Compound & Space group & Case & Theory & Remark & Result & observed \\
\hline
AgAuSn2 & P4/mmm & - & r2SCAN meta-GGA & - & calculated band gap E$_{g}$ 0.00 eV & - \\
Y2SiSe & I41/amd & - & r2SCAN meta-GGA & doubtful & phonon-limited in-plane resistivity ρ$_{ab}$ at room temperature 38.34 μΩ·cm; phonon-limited electrical resistivity ρ$_{c}$ at room temperature 34.79 μΩ·cm; EPC constant λ 0.109; electronic mean free path at room temperature 20.97 nm & - \\
SnAlTi$_{4}$ & No. 12 & - & r2SCAN meta-GGA & - & atomic volume 17.4 Å³/atom & - \\
ordered In$_{0.5}$Ga$_{0.5}$S$_{0.75}$Te$_{0.25}$ & No. 156 & - & r2SCAN+D3(BJ) & - & average electron effective mass 0.20 m₀ & - \\
GaZnCu & No. 189 & - & DFT (PBEsol) & without LO-TO splitting & highest Γ-point phonon frequency 215 cm^-1 & - \\
hexagonal WSi$_{2}$ & - & -0.8% uniaxial strain along [11-20] & DFT (PBEsol) & - & E$_{strained}$ − E$_{unstrained}$ 1.095 meV atom⁻¹; uniaxial tensile stress (negative in compression) -3.312 GPa & - \\
AgCu$_{3}$ & No. 65 & - & r2SCAN meta-GGA & - & E$_{f}$ 0.12 eV/atom & - \\
WNb2Al & P4/mmm & - & DFT (PBEsol) & without LO-TO splitting & highest Γ-point phonon frequency 308 cm^-1 & - \\
TiAgZnCd & P4mm & on the lattice of TiAgZnIn & DFT (PBEsol) & - & ρ(300 K) 19.3 μΩ·cm & - \\
WC-type RuB & - & - & HSE06 hybrid DFT & doubtful: it includes the strain energy of another functional's geometry & E$_{f}$ -0.47 eV/atom & - \\
Al$_{3}$Ir$_{4}$Ti & No. 139 & - & r2SCAN meta-GGA & - & lowest optical-branch frequency at the BZ center (negative for an imaginary mode) 83.65 cm^-1 & - \\
FeSi & Pm-3m & at 3 GPa & HSE03 & - & calculated band gap E$_{g}$ 0.00 eV & FeSi (B20, P213) at ambient pressure: band gap = 0.06 eV (approximate value) \\
AuPbAs & P3m1 & - & HSE12s & - & atomic volume 24.3 Å³/atom & - \\
ZnSc$_{2}$O$_{4}$ & No. 160 & - & TM & - & calculated band gap E$_{g}$ 2.81 eV & - \\
Ga2Se2Te & I41md & +1.5% biaxial strain in the (100) plane & r2SCAN meta-GGA & - & E$_{strained}$ − E$_{unstrained}$ 2.377 meV atom⁻¹; average in-plane stress (tensile positive) 0.852 GPa & - \\
La2PdZnAs2O2 & P-4m2 & +1.6% uniaxial strain along [100], other dimensions held & r2SCAN meta-GGA & - & density of states within about 0.2 eV of the Fermi energy 0.445 states/eV per atom & - \\